Calculated properties

Within LDA+U, tetragonal Ge₂Mn₂Tm (#139) is found to have a magnetization M of 0.95 μB/atom.
triclinic Br₃CdCl₃RbSb (#1) was studied in r2SCAN meta-GGA, where its formation energy per atom equals -1.32 eV/atom.